Simulation summary

Compound & Space group & System & Method & Result \\
\hline
K2SnF6 & Fm-3m & no spin & r2SCAN & density ρ 3.45 g/cm3; E_coh 4.08 eV/atom \\
MnCrWO6 & #102 & - & r²SCAN+U & density ρ 6.75 g/cm3; formation energy with respect to competing phases 29 meV per atom \\
Rb2CuHgBr6 & #14 & - & r²SCAN+rVV10 & density ρ 4.86 g/cm3; formation energy with respect to competing phases 14 meV per atom; E_coh 2.64 eV/atom \\
Ti4TcB2As & #140 & - & r2SCAN & density ρ 6.18 g/cm3; formation energy with respect to competing phases -16 meV per atom; E_coh 5.97 eV/atom; total density of states (TDOS) at E_F 0.37 per eV per atom \\